Calculated properties

Crystal  Symmetry  Case  Method  Result
FeNiP  P-62m, no. 189  -  LDA  DOS near EF (about ±0.2 eV) 0.711 states/eV per atom; electron spin polarization in an energy window around EF -67.30 %; largest local magnetic moment (spin contribution) 1.332 μB
Ru2GaP  P4/mmm, no. 123  cell parameters taken from Ru2AlP  rev-vdW-DF2  DOS near EF (about ±0.2 eV) 0.205 states/eV per atom; ⟨vF⟩ 7.751 10⁵ m/s
Ag3Pt5  Amm2, no. 38  cell parameters taken from Ag3Au5  HSE06  DOS near EF (about ±0.2 eV) 0.476 states/eV per atom
BeAg2SnTeSe3  P1, no. 1  -  r²SCAN  formation energy from the elements -0.4 eV atom⁻¹